r2SCAN-D4/SMD//B3LYP-D4 with no outer waters predicts that the aqueous conversion of [Sc(NH3)(OH)(H2O)4]²⁺ (octahedral, singlet) to [Sc(NH3)(OH)(H2O)5]²⁺ (pentagonal bipyramidal, singlet) (H₂O(l) used to balance the equation) (remark: not checked against measurements) has a standard Gibbs energy change at 25 °C of 9.6 kJ/mol.